Relaxed structures from a DFT study of Mg at the coincidence interface of Mo(110) with N-terminated WC-type TaN(0001)

They can include metastable forms and reference structures, such as a clean host or a free molecule. Learned potentials proposed many of the starting structures, and made any amorphous part.

A slab (MgMo88N56Ta42), relaxed in r2SCAN with the first 43 atoms held:
187
Lattice="0 7.7175 0 -13.6428 0 0 0 0 34.03" pbc="T T F"
Ta -7.311 0.34 13.397
Ta -13.247 1.516 13.412
Ta -2.503 2.002 13.376
Ta -5.38 2.527 13.371
Ta -8.296 3.112 13.43
Ta -0.578 4.255 13.393
Ta -3.467 4.739 13.373
Ta -6.343 5.292 13.394
Ta -12.262 6.477 13.447
Ta -1.54 6.986 13.381
Ta -4.421 7.488 13.366
Ta -10.272 0.92 13.471
Ta -11.268 3.704 13.487
Ta -9.288 5.874 13.455
N -6.949 1.996 14.668
N -7.91 4.771 14.691
N -5.987 6.945 14.685
N -8.869 7.511 14.684
N -12.034 0.483 14.808
N -1.248 0.929 14.797
N -4.09 1.382 14.767
N -9.873 2.564 14.752
N -13.005 3.226 14.801
N -2.207 3.646 14.785
N -5.044 4.138 14.751
N -0.305 5.943 14.792
N -3.147 6.373 14.777
N -10.993 5.407 14.867
Mo -2.553 1.939 16.229
Mo -5.4 2.187 16.242
Mo -0.736 4.326 16.245
Mo -3.5 4.634 16.224
Mo -1.613 6.983 16.233
Mo -4.436 7.294 16.222
Mo -13.432 1.659 16.27
Mo -9.119 4.539 16.331
Mo -6.352 4.677 16.347
Mo -12.505 6.724 16.314
Mo -10.798 1.793 16.408
Mo -8.129 2.03 16.39
Mo -9.86 7.12 16.394
Mo -7.203 7.239 16.376
Mo -11.783 4.179 16.456
N -1.129 0.951 6.517
N -4.054 1.508 6.498
N -6.981 2.058 6.526
N -12.825 3.149 6.547
N -2.103 3.71 6.507
N -5.029 4.265 6.504
N -7.955 4.811 6.543
N -0.156 5.909 6.532
N -3.078 6.468 6.5
N -6.005 7.021 6.513
N -11.852 0.39 6.557
N -9.903 2.597 6.565
N -10.877 5.351 6.566
N -8.93 7.562 6.555
Ta -2.456 2.038 7.53
Ta -5.387 2.59 7.528
Ta -3.432 4.796 7.524
Ta -6.365 5.345 7.542
Ta -1.482 6.997 7.541
Ta -4.409 7.552 7.522
Ta -7.343 0.381 7.557
Ta -10.27 0.921 7.598
Ta -13.18 1.476 7.572
Ta -8.32 3.134 7.577
Ta -11.241 3.677 7.6
Ta -0.508 4.237 7.557
Ta -9.296 5.886 7.591
Ta -12.21 6.434 7.588
N -1.173 0.915 9.124
N -4.11 1.458 9.104
N -7.05 2.009 9.132
N -2.151 3.668 9.114
N -5.091 4.213 9.109
N -8.026 4.767 9.15
N -0.197 5.879 9.14
N -3.129 6.421 9.106
N -6.071 6.968 9.118
N -11.9 0.367 9.166
N -9.968 2.568 9.173
N -12.867 3.125 9.156
N -10.934 5.325 9.175
N -8.999 7.525 9.162
Ta -7.361 0.352 10.521
Ta -13.202 1.473 10.536
Ta -2.483 2.011 10.494
Ta -5.409 2.554 10.494
Ta -8.336 3.112 10.543
Ta -0.533 4.226 10.519
Ta -3.458 4.762 10.489
Ta -6.385 5.311 10.509
Ta -1.508 6.977 10.504
Ta -4.433 7.515 10.487
Ta -10.284 0.916 10.566
Ta -11.256 3.676 10.572
Ta -9.31 5.872 10.559
Ta -12.229 6.434 10.555
N -4.101 1.441 11.929
N -2.164 3.663 11.944
N -5.073 4.197 11.937
N -3.132 6.407 11.933
N -6.044 6.954 11.939
N -11.914 0.385 12.007
N -1.191 0.92 11.956
N -7.022 2.002 11.95
N -9.959 2.572 12.016
N -12.885 3.145 11.994
N -8.001 4.765 11.974
N -10.94 5.336 12.027
N -0.218 5.894 11.973
N -8.981 7.523 11.99
Mo -0.849 0.585 18.502
Mo -6.307 0.711 18.499
Mo -3.579 0.688 18.475
Mo -1.767 3.2 18.49
Mo -7.239 3.281 18.497
Mo -4.486 3.281 18.485
Mo -13.586 5.704 18.541
Mo -8.163 5.826 18.529
Mo -2.668 5.806 18.477
Mo -5.402 5.857 18.479
Mo -11.799 0.553 18.596
Mo -9.06 0.658 18.606
Mo -12.707 3.113 18.616
Mo -9.969 3.194 18.627
Mo -10.877 5.729 18.609
Mo -5.419 1.983 20.745
Mo -2.697 1.952 20.737
Mo -3.607 4.545 20.726
Mo -4.505 7.123 20.732
Mo -1.788 7.085 20.736
Mo -13.615 1.925 20.769
Mo -10.862 1.914 20.816
Mo -8.122 1.946 20.798
Mo -11.785 4.491 20.81
Mo -9.031 4.499 20.789
Mo -6.322 4.549 20.765
Mo -0.888 4.51 20.756
Mo -12.702 7.061 20.778
Mo -9.943 7.066 20.803
Mo -7.216 7.104 20.782
Mo -11.787 0.646 22.998
Mo -3.613 0.648 22.962
Mo -0.884 0.645 22.967
Mo -9.034 0.663 23.03
Mo -6.316 0.656 23.004
Mo -12.707 3.216 22.985
Mo -9.946 3.226 23.024
Mo -7.235 3.231 23.026
Mo -4.518 3.224 22.98
Mo -1.797 3.218 22.965
Mo -13.615 5.788 22.973
Mo -10.867 5.788 23.005
Mo -8.134 5.805 23.032
Mo -5.428 5.791 23.003
Mo -2.71 5.799 22.973
Mo -13.611 1.937 25.215
Mo -2.684 1.918 25.195
Mo -10.887 1.956 25.223
Mo -5.41 1.961 25.211
Mo -11.788 4.513 25.211
Mo -3.582 4.503 25.205
Mo -0.875 4.504 25.209
Mo -12.711 7.081 25.214
Mo -9.986 7.09 25.237
Mo -1.78 7.074 25.193
Mo -8.122 1.931 25.288
Mo -9.024 4.502 25.273
Mo -6.318 4.496 25.269
Mo -7.243 7.093 25.262
Mo -4.532 7.081 25.26
Mo -9.25 0.594 27.298
Mo -3.483 0.63 27.34
Mo -10.067 3.231 27.345
Mo -4.402 3.226 27.298
Mo -1.805 3.245 27.34
Mo -10.915 5.745 27.345
Mo -13.61 5.783 27.346
Mo -5.326 5.751 27.305
Mo -2.659 5.815 27.348
Mo -8.138 5.898 27.315
Mo -11.848 0.604 27.357
Mo -0.884 0.669 27.359
Mo -12.67 3.196 27.355
Mg -6.377 0.798 27.712

A slab (MgMo88N56Ta42), relaxed in r2SCAN with the first 43 atoms held:
187
Lattice="0 7.7175 0 -13.6428 0 0 0 0 34.03" pbc="T T F"
Ta -7.311 0.34 13.397
Ta -13.247 1.516 13.412
Ta -2.503 2.002 13.376
Ta -5.38 2.527 13.371
Ta -8.296 3.112 13.43
Ta -0.578 4.255 13.393
Ta -3.467 4.739 13.373
Ta -6.343 5.292 13.394
Ta -12.262 6.477 13.447
Ta -1.54 6.986 13.381
Ta -4.421 7.488 13.366
Ta -10.272 0.92 13.471
Ta -11.268 3.704 13.487
Ta -9.288 5.874 13.455
N -6.949 1.996 14.668
N -7.91 4.771 14.691
N -5.987 6.945 14.685
N -8.869 7.511 14.684
N -12.034 0.483 14.808
N -1.248 0.929 14.797
N -4.09 1.382 14.767
N -9.873 2.564 14.752
N -13.005 3.226 14.801
N -2.207 3.646 14.785
N -5.044 4.138 14.751
N -0.305 5.943 14.792
N -3.147 6.373 14.777
N -10.993 5.407 14.867
Mo -2.553 1.939 16.229
Mo -5.4 2.187 16.242
Mo -0.736 4.326 16.245
Mo -3.5 4.634 16.224
Mo -1.613 6.983 16.233
Mo -4.436 7.294 16.222
Mo -13.432 1.659 16.27
Mo -9.119 4.539 16.331
Mo -6.352 4.677 16.347
Mo -12.505 6.724 16.314
Mo -10.798 1.793 16.408
Mo -8.129 2.03 16.39
Mo -9.86 7.12 16.394
Mo -7.203 7.239 16.376
Mo -11.783 4.179 16.456
Mg -3.415 4.83 5.141
N -4.058 1.57 6.41
N -2.197 3.802 6.446
N -4.939 4.364 6.443
N -3.104 6.413 6.413
N -1.209 0.972 6.497
N -6.925 2.067 6.519
N -12.87 3.164 6.538
N -7.922 4.816 6.542
N -0.212 5.914 6.511
N -5.968 7.061 6.483
N -11.879 0.383 6.558
N -9.901 2.58 6.57
N -10.9 5.339 6.57
N -8.913 7.554 6.564
Ta -4.361 7.607 7.36
Ta -2.435 2.08 7.516
Ta -5.375 2.648 7.496
Ta -6.379 5.367 7.549
Ta -7.363 0.375 7.579
Ta -10.282 0.895 7.602
Ta -13.18 1.455 7.575
Ta -8.324 3.12 7.589
Ta -11.243 3.641 7.601
Ta -0.504 4.221 7.569
Ta -9.314 5.858 7.598
Ta -12.225 6.407 7.586
Ta -1.451 6.994 7.553
Ta -3.417 4.809 7.754
N -1.152 0.911 9.126
N -4.114 1.457 9.06
N -7.069 2.01 9.134
N -2.131 3.664 9.113
N -5.09 4.224 9.094
N -0.179 5.878 9.14
N -3.1 6.433 9.106
N -6.125 6.956 9.127
N -11.895 0.366 9.17
N -9.97 2.564 9.176
N -12.857 3.119 9.158
N -8.036 4.76 9.151
N -10.927 5.319 9.178
N -9.008 7.521 9.166
Ta -7.367 0.351 10.523
Ta -13.199 1.472 10.537
Ta -2.482 2.005 10.485
Ta -5.413 2.552 10.479
Ta -8.338 3.111 10.545
Ta -0.524 4.224 10.521
Ta -3.454 4.765 10.521
Ta -6.394 5.313 10.508
Ta -1.501 6.981 10.504
Ta -4.44 7.52 10.453
Ta -10.285 0.915 10.568
Ta -11.253 3.674 10.573
Ta -9.313 5.87 10.562
Ta -12.225 6.433 10.555
N -4.105 1.438 11.915
N -2.16 3.658 11.946
N -5.077 4.193 11.939
N -3.134 6.418 11.932
N -6.042 6.955 11.933
N -11.914 0.385 12.009
N -1.192 0.921 11.955
N -7.02 2.003 11.951
N -9.959 2.572 12.018
N -12.884 3.145 11.996
N -8.001 4.766 11.976
N -10.94 5.335 12.029
N -0.216 5.893 11.973
N -8.982 7.523 11.993
Mo -0.849 0.588 18.503
Mo -6.3 0.713 18.498
Mo -3.575 0.691 18.473
Mo -1.768 3.2 18.495
Mo -7.24 3.282 18.493
Mo -4.482 3.281 18.483
Mo -13.59 5.706 18.543
Mo -8.164 5.828 18.525
Mo -2.665 5.809 18.481
Mo -5.397 5.856 18.48
Mo -11.8 0.552 18.594
Mo -9.058 0.663 18.604
Mo -12.712 3.115 18.62
Mo -9.974 3.196 18.622
Mo -10.88 5.73 18.609
Mo -5.414 1.982 20.738
Mo -2.688 1.951 20.739
Mo -3.601 4.542 20.731
Mo -4.5 7.118 20.738
Mo -13.614 1.93 20.769
Mo -10.866 1.922 20.808
Mo -8.124 1.944 20.78
Mo -11.792 4.494 20.811
Mo -9.028 4.504 20.794
Mo -0.891 4.514 20.763
Mo -6.31 4.55 20.755
Mo -12.707 7.069 20.787
Mo -9.947 7.071 20.801
Mo -7.212 7.103 20.762
Mo -1.791 7.088 20.752
Mo -11.79 0.645 22.996
Mo -0.888 0.639 22.997
Mo -9.038 0.651 22.999
Mo -6.32 0.659 22.987
Mo -3.614 0.653 22.979
Mo -12.706 3.219 22.992
Mo -9.955 3.222 23.003
Mo -7.22 3.241 23.011
Mo -4.501 3.24 22.981
Mo -1.791 3.225 22.973
Mo -13.618 5.792 22.996
Mo -10.872 5.792 23.001
Mo -8.131 5.802 23.008
Mo -5.418 5.805 22.985
Mo -2.698 5.801 22.984
Mo -13.609 1.929 25.221
Mo -10.872 1.938 25.224
Mo -2.695 1.934 25.216
Mo -8.136 1.951 25.229
Mo -5.406 1.955 25.222
Mo -11.784 4.503 25.222
Mo -9.051 4.524 25.247
Mo -3.608 4.523 25.225
Mo -0.896 4.528 25.231
Mo -12.694 7.073 25.239
Mo -9.962 7.092 25.225
Mo -7.206 7.072 25.24
Mo -4.491 7.083 25.229
Mo -1.798 7.073 25.24
Mo -6.302 4.53 25.25
Mo -9.069 0.616 27.35
Mo -6.364 0.692 27.31
Mo -0.848 0.711 27.303
Mo -3.646 0.753 27.294
Mo -4.452 3.131 27.298
Mo -7.252 3.166 27.31
Mo -1.741 3.193 27.305
Mo -12.683 3.257 27.345
Mo -13.559 5.811 27.316
Mo -8.195 5.78 27.321
Mo -11.769 0.656 27.351
Mo -9.986 3.217 27.354
Mo -10.877 5.794 27.36
